Simulation summary

formula & symmetry & system & method & remark & result \\
\hline
polar orthorhombic hafnia & Pca2$_1$ & Sc–Sr defect pair (ScHf–SrHf), in its lowest form at each charge & DD-r²SCAN & the pair may not be bound; not checked against measurements & minimum principal component of the elastic dipole tensor, charge state -3, Fermi level at the valence band maximum (positive for expansion) 16.8 eV; middle eigenvalue of the elastic dipole tensor, charge state -3, E$_F$ at the valence band maximum (positive for lattice expansion) 25.7 eV; most positive principal value of the elastic dipole tensor for charge state -3, Fermi level pinned at the VBM (positive for an expansive defect) 32.1 eV \\
BN & F-43m & interstitial Br, in the lowest form on its migration path & DFT-r2SCAN & not checked against measurements & minimum principal component of the elastic dipole tensor, charge state +1, Fermi level at the valence band maximum (positive for expansion) 44.8 eV; middle eigenvalue of the elastic dipole tensor, charge state +1, E$_F$ at the valence band maximum (positive for lattice expansion) 48.7 eV; most positive principal value of the elastic dipole tensor for charge state +1, Fermi level pinned at the VBM (positive for an expansive defect) 80.9 eV \\
beta-Si3N4 & P63/m & Hf on Si's site next to Mg on Si's site, in its lowest form at each charge & DFT-r2SCAN & the supercell may bias an open shell's anisotropy; not checked against measurements & minimum principal component of the elastic dipole tensor, charge state -1, Fermi level at the valence band maximum (positive for expansion) 17.8 eV; middle eigenvalue of the elastic dipole tensor, charge state -1, E$_F$ at the valence band maximum (positive for lattice expansion) 37.4 eV; most positive principal value of the elastic dipole tensor for charge state -1, Fermi level pinned at the VBM (positive for an expansive defect) 39.8 eV \\
monoclinic ZrO2 & P21/c & N on O's site next to Ta on Zr's site, in its lowest form at each charge & DFT-HSE06 & the pair may not be bound; the supercell may bias an open shell's anisotropy; not checked against measurements & minimum principal component of the elastic dipole tensor, charge state +3, Fermi level at the valence band maximum (positive for expansion) -5.4 eV; middle eigenvalue of the elastic dipole tensor, charge state +3, E$_F$ at the valence band maximum (positive for lattice expansion) -0.9 eV; most positive principal value of the elastic dipole tensor for charge state +3, Fermi level pinned at the VBM (positive for an expansive defect) 9.0 eV \\
beta-gallium(III) oxide & C2/m & N–Zn defect pair (NO–ZnGa), in its lowest form at each charge & DFT-HSE06 & the pair may not be bound; the supercell may bias an open shell's anisotropy; not checked against measurements & minimum principal component of the elastic dipole tensor, charge state -1, Fermi level at the valence band maximum (positive for expansion) 4.5 eV; middle eigenvalue of the elastic dipole tensor, charge state -1, E$_F$ at the valence band maximum (positive for lattice expansion) 6.9 eV; most positive principal value of the elastic dipole tensor for charge state -1, Fermi level pinned at the VBM (positive for an expansive defect) 9.1 eV \\
wurtzite AlN & P63mc & Zr on Al's site next to interstitial N, in its lowest form at each charge & DD-r²SCAN & not checked against measurements & lowest principal elastic dipole moment at charge 0 (positive sign: defect expands the lattice) 12.5 eV; P$_2$ (q = 0), elastic dipole tensor eigenvalue with P$_1$ ≤ P$_2$ ≤ P$_3$ (positive for expansion) 30.4 eV; elastic dipole tensor, max. principal value (q = 0, > 0 for expansion) 31.5 eV \\
α-aluminum oxide & - & Zn–H defect pair ($\mathrm{Zn_{Al}}$–$\mathrm{H_{i}}$), in its lowest form at each charge & DD-r²SCAN & not checked against measurements & lowest principal elastic dipole moment at charge 0 (positive sign: defect expands the lattice) 7.5 eV; P$_2$ (q = 0), elastic dipole tensor eigenvalue with P$_1$ ≤ P$_2$ ≤ P$_3$ (positive for expansion) 13.3 eV; elastic dipole tensor, max. principal value (q = 0, > 0 for expansion) 16.2 eV \\
α-quartz silica & - & As–Mg defect pair (AsSi–MgSi), in its lowest form at each charge & DFT-r2SCAN & not checked against measurements & minimum principal component of the elastic dipole tensor, charge state -1, Fermi level at the valence band maximum (positive for expansion) -0.5 eV; middle eigenvalue of the elastic dipole tensor, charge state -1, E$_F$ at the valence band maximum (positive for lattice expansion) 2.4 eV; most positive principal value of the elastic dipole tensor for charge state -1, Fermi level pinned at the VBM (positive for an expansive defect) 7.5 eV \\
zinc-blende GaAs & F-43m & Ga on As's site, in its lowest form at each charge & DFT-r2SCAN & the spin is unsure & lowest principal elastic dipole moment at charge 0 (positive sign: defect expands the lattice) -4.7 eV; P$_2$ (q = 0), elastic dipole tensor eigenvalue with P$_1$ ≤ P$_2$ ≤ P$_3$ (positive for expansion) 6.1 eV; elastic dipole tensor, max. principal value (q = 0, > 0 for expansion) 6.1 eV \\
rhombohedral LaAlO3 & R-3c & Ni on Al's site, in its lowest form at each charge & DFT-r2SCAN & rough, as the host's stress is far from linear; not checked against measurements & minimum principal component of the elastic dipole tensor, charge state +1, Fermi level at the valence band maximum (positive for expansion) -1.2 eV; middle eigenvalue of the elastic dipole tensor, charge state +1, E$_F$ at the valence band maximum (positive for lattice expansion) -0.2 eV; most positive principal value of the elastic dipole tensor for charge state +1, Fermi level pinned at the VBM (positive for an expansive defect) -0.2 eV \\
cubic yttria & - & Sn at an interstitial site ($\mathrm{Sn_{i}}$), in the lowest form on its migration path & DFT-HSE06 & not checked against measurements & minimum principal component of the elastic dipole tensor, charge state +4, Fermi level at the valence band maximum (positive for expansion) 13.2 eV; middle eigenvalue of the elastic dipole tensor, charge state +4, E$_F$ at the valence band maximum (positive for lattice expansion) 13.2 eV; most positive principal value of the elastic dipole tensor for charge state +4, Fermi level pinned at the VBM (positive for an expansive defect) 15.9 eV \\
sinoite (disilicon dinitride oxide) & - & Cr at an interstitial site ($\mathrm{Cr_{i}}$), in the lowest form on its migration path & DFT-PBEsol & a rival form or path lies close; the supercell may bias an open shell's anisotropy; not checked against measurements & minimum principal component of the elastic dipole tensor, charge state +2, Fermi level at the valence band maximum (positive for expansion) -13.0 eV; middle eigenvalue of the elastic dipole tensor, charge state +2, E$_F$ at the valence band maximum (positive for lattice expansion) -7.6 eV; most positive principal value of the elastic dipole tensor for charge state +2, Fermi level pinned at the VBM (positive for an expansive defect) -3.9 eV \\
wurtzite zinc oxide & - & Ga–N defect pair (GaZn–NO), in its lowest form at each charge & DD-r²SCAN & not checked against measurements & minimum principal component of the elastic dipole tensor, charge state +1, Fermi level at the valence band maximum (positive for expansion) -0.5 eV; middle eigenvalue of the elastic dipole tensor, charge state +1, E$_F$ at the valence band maximum (positive for lattice expansion) 3.9 eV; most positive principal value of the elastic dipole tensor for charge state +1, Fermi level pinned at the VBM (positive for an expansive defect) 3.9 eV \\
argutite (germania) & - & Cd replacing Ge (CdGe), in its lowest form at each charge & DFT-HSE06 & not checked against measurements & minimum principal component of the elastic dipole tensor, charge state -2, Fermi level at the valence band maximum (positive for expansion) 16.5 eV; middle eigenvalue of the elastic dipole tensor, charge state -2, E$_F$ at the valence band maximum (positive for lattice expansion) 30.5 eV; most positive principal value of the elastic dipole tensor for charge state -2, Fermi level pinned at the VBM (positive for an expansive defect) 31.2 eV \\
HfSiO$_4$ (hafnium silicate) & I4$_1$/amd & F–N defect pair (FO–NO), in its lowest form at each charge & DD-r²SCAN & not checked against measurements & lowest principal elastic dipole moment at charge 0 (positive sign: defect expands the lattice) 1.6 eV; P$_2$ (q = 0), elastic dipole tensor eigenvalue with P$_1$ ≤ P$_2$ ≤ P$_3$ (positive for expansion) 2.7 eV; elastic dipole tensor, max. principal value (q = 0, > 0 for expansion) 9.8 eV \\
zinc-blende gallium phosphide & F$\bar{4}$3m & N–vacancy defect pair (NP–VGa), in its lowest form at each charge & DFT-r2SCAN & not checked against measurements & minimum principal component of the elastic dipole tensor, charge state -3, Fermi level at the valence band maximum (positive for expansion) -15.7 eV; middle eigenvalue of the elastic dipole tensor, charge state -3, E$_F$ at the valence band maximum (positive for lattice expansion) -15.7 eV; most positive principal value of the elastic dipole tensor for charge state -3, Fermi level pinned at the VBM (positive for an expansive defect) -9.1 eV \\
c-silicon & - & Pd–H defect pair ($\mathrm{Pd_{Si}}$–$\mathrm{H_{i}}$), in its lowest form at each charge & DFT-HSE06 & - & minimum principal component of the elastic dipole tensor, charge state +1, Fermi level at the valence band maximum (positive for expansion) -5.1 eV; middle eigenvalue of the elastic dipole tensor, charge state +1, E$_F$ at the valence band maximum (positive for lattice expansion) -5.1 eV; most positive principal value of the elastic dipole tensor for charge state +1, Fermi level pinned at the VBM (positive for an expansive defect) 11.8 eV \\
wurtzite gallium nitride & - & Al–N defect pair ($\mathrm{Al_{Ga}}$–$\mathrm{N_{i}}$), in its lowest form at each charge & DD-r²SCAN & not checked against measurements & minimum principal component of the elastic dipole tensor, charge state +1, Fermi level at the valence band maximum (positive for expansion) 10.0 eV; middle eigenvalue of the elastic dipole tensor, charge state +1, E$_F$ at the valence band maximum (positive for lattice expansion) 12.0 eV; most positive principal value of the elastic dipole tensor for charge state +1, Fermi level pinned at the VBM (positive for an expansive defect) 20.1 eV \\
diamond-cubic Ge & Fd-3m & S on Ge's site next to a vacancy of Ge, in its lowest form at each charge & DFT-HSE06 & the spin is unsure & lowest principal elastic dipole moment at charge 0 (positive sign: defect expands the lattice) -11.1 eV; P$_2$ (q = 0), elastic dipole tensor eigenvalue with P$_1$ ≤ P$_2$ ≤ P$_3$ (positive for expansion) -11.1 eV; elastic dipole tensor, max. principal value (q = 0, > 0 for expansion) 1.5 eV \\
4H-silicon carbide & P6$_3$mc & F–Ti defect pair (FC–TiSi), in its lowest form at each charge & DD-r²SCAN & not checked against measurements & lowest principal elastic dipole moment at charge 0 (positive sign: defect expands the lattice) 2.1 eV; P$_2$ (q = 0), elastic dipole tensor eigenvalue with P$_1$ ≤ P$_2$ ≤ P$_3$ (positive for expansion) 4.6 eV; elastic dipole tensor, max. principal value (q = 0, > 0 for expansion) 35.5 eV \\
cubic indium(III) oxide & - & N–Sn defect pair (NO–SnIn), in its lowest form at each charge & DFT-r2SCAN & the pair may not be bound; not checked against measurements & minimum principal component of the elastic dipole tensor, charge state +2, Fermi level at the valence band maximum (positive for expansion) -4.3 eV; middle eigenvalue of the elastic dipole tensor, charge state +2, E$_F$ at the valence band maximum (positive for lattice expansion) 2.1 eV; most positive principal value of the elastic dipole tensor for charge state +2, Fermi level pinned at the VBM (positive for an expansive defect) 8.6 eV \\
zircon (ZrSiO$_4$) & - & Al–P defect pair (AlSi–PSi), in its lowest form at each charge & HSEsol & the pair may not be bound; not checked against measurements & minimum principal component of the elastic dipole tensor, charge state -2, Fermi level at the valence band maximum (positive for expansion) 11.1 eV; middle eigenvalue of the elastic dipole tensor, charge state -2, E$_F$ at the valence band maximum (positive for lattice expansion) 12.9 eV; most positive principal value of the elastic dipole tensor for charge state -2, Fermi level pinned at the VBM (positive for an expansive defect) 27.4 eV \\
CuAu-I ordered InGaAs$_2$ & P$\bar{4}$m2 & Si–Zn defect pair (SiGa–ZnGa), an ordered alloy, in its lowest form at each charge & DD-r²SCAN & not checked against measurements & lowest principal elastic dipole moment at charge 0 (positive sign: defect expands the lattice) -2.1 eV; P$_2$ (q = 0), elastic dipole tensor eigenvalue with P$_1$ ≤ P$_2$ ≤ P$_3$ (positive for expansion) -1.9 eV; elastic dipole tensor, max. principal value (q = 0, > 0 for expansion) -1.7 eV \\
cassiterite (tin dioxide) & - & In–In defect pair (InSn–InSn), in its lowest form at each charge & DFT-HSE06 & the supercell may bias an open shell's anisotropy; not checked against measurements & minimum principal component of the elastic dipole tensor, charge state -1, Fermi level at the valence band maximum (positive for expansion) 7.7 eV; middle eigenvalue of the elastic dipole tensor, charge state -1, E$_F$ at the valence band maximum (positive for lattice expansion) 15.2 eV; most positive principal value of the elastic dipole tensor for charge state -1, Fermi level pinned at the VBM (positive for an expansive defect) 17.1 eV \\